compound & symmetry & method & remark & maximum site-projected spin moment [μB] & observed \\
\hline
Mn3O4 & I41/amd & DFT (LDA) & not the ground state & 4.677 & ordered moment 3.25 μB (hausmannite, for Mn, 4.7 K, octahedral B' site) \\
huntite-type YFe$_3$B$_4$O$_{12}$ & R32 & DFT-PBE & not the ground state & 4.076 & - \\